Simulation summary

Ba2SrAl2SnSe9 (space group P-3m1) | rSCAN | calculated band-gap energy: 0.00 eV